Calculated properties

crystal  symmetry  case  method  remark  ²⁷Al isotropic hyperfine coupling constant [MHz]  ²⁷Al dipolar hyperfine coupling b (A∥ = a_iso + 2b) [MHz]
α-Al2O3  R-3c, #167  Y_Al-V_Al complex, charge 0, spin 1/2, about C1 symmetry, nucleus: Al with 6 O at 1.86 to 1.94 Å, 1.89 Å from the atom with the most spin  PBEsol on HSE06 geometries  a lower, rearranged state exists; the isotropic part lacks core polarization  -15.1  0.75
aluminum nitride AlN  -  Ga_Al-Hf_Al complex, charge 0, spin 1/2, about C1 symmetry, nucleus: Al with 4 N at 1.90 to 1.92 Å, 2.97 Å from the atom with the most spin  hybrid DFT (HSE06)  the isotropic part lacks core polarization  8.90  8.18